DFT results

tetragonal AgCuGa2Se4 (I-4, #82), neutral selenium-site vacancy (VSe)
functional: DFT (r2SCAN)
total magnetic moment difference (cell with one vacancy minus perfect cell): 0.00 μ_B

tetragonal MgSnBi2 (I-42d, #122), neutral magnesium-site vacancy (VMg)
functional: r2SCAN+rVV10
total magnetic moment difference (cell with one vacancy minus perfect cell): 0.00 μ_B